Calculated properties

Within DFT (r2SCAN), La8BiSe7 (space group Fm-3m) is found to have a bulk modulus B of 69 GPa.

Within DFT (PBEsol), Bi5Pb2In5Ta3 (space group P4/nmm) is found to have an E_f of 0.0 eV/atom.

Nb4TiLa4O15 (space group R-3c) was studied in DFT (r2SCAN), where its maximum local magnetic moment equals 0.54 μB, its saturation magnetization equals 0.08 T, its magnitude of the spin polarization at the Fermi level equals 45 % and its energy advantage of parallel spin alignment over the best alternative arrangement equals 6 meV per magnetic atom.

Within DFT (r2SCAN), Os3ReB4 (space group P-6m2) is found to have a magnetic moment of 0.0 μB per atom.

InKSb3P (space group Pnma) (temperature: 300, doping: 19) was studied in scattering in proportion to the density of states in r²SCAN with spin-orbit coupling, where its thermopower at n = 10¹⁹ cm⁻³ and T = 300 K with a scattering rate proportional to the density of states equals -227 uV/K and its Seebeck coefficient at room temperature and a hole concentration of 10¹⁹ cm⁻³ (scattering rate proportional to the DOS) equals 140 uV/K.

the (10-10) Sn3Ca9N2 surface (space group P-3m1) was studied in DFT (r2SCAN), where its surface formation energy equals 0.8 J/m².

Within r²SCAN+U, Mn2ZnCdO4 (space group I-4) is found to have a calculated min. direct gap of 0.53 eV and a calculated band-gap energy (incl. SOC) of 0.50 eV.

RbBiO3 (space group Fd-3m) was studied in DFT (r2SCAN), where its bulk modulus B equals 92 GPa.

Within r²SCAN+rVV10 with independent particles and HSE06's gap, where absorption reaches 1 per μm, K4Pr2Se3S4 (space group P2) (remark: by direct transitions alone, 0.28 eV above the indirect gap) is found to have a threshold energy hν for an absorption coefficient of 1 per micron of 1.93 eV.

Within DFT (r2SCAN), Mo3NaO8 (space group Amm2) is found to have a magnetic moment of 0.0 μB per atom.

Ni2Y2O7 (space group Fd-3m) was studied in HSEsol, where its mean atomic volume equals 10 Å³ per atom.

Within DFT (r2SCAN), the (011) yttrium oxyfluoride surface (space group C2/c) is found to have a valence band maximum below the vacuum level of 6.0 eV.

Pt2IrLaSi (space group P4mm) was studied in DFT (r2SCAN), where its line resistivity at 8 nm linewidth and 300 K (square cross-section, r2SCAN) equals 36.4 μΩ-cm.

Pt2P2HS2Cl (space group Pc) was studied in Meep, on r²SCAN with the gap of HSE06, where its wire-grid extinction ratio (ER) at λ = 248 nm equals 45.9 dB and its WGP transmission T (λ = 248 nm) equals 41 %.

NaFe4P12 (space group Im-3) was studied in DFT (r2SCAN), where its mass density equals 4.34 g/cm³, its energy relative to competing phases equals 52 meV atom⁻¹, its cohesive energy equals 3.91 eV/atom and its N(E_F) equals 0.29 per eV per atom.

Within r²SCAN+rVV10, TmKSe2 (space group R-3m) is found to have a mean refractive index change per unit pressure of 13.65 10⁻³ per GPa, a max. stress optical coefficient (SOC) of 8.83 per TPa, a max. AOFM for longitudinal acoustic waves of 8.13 10⁻¹⁵ s³/kg and a maximum Brillouin figure of merit n⁷p²/(ρv) of 252 10⁻⁹ m² s/kg.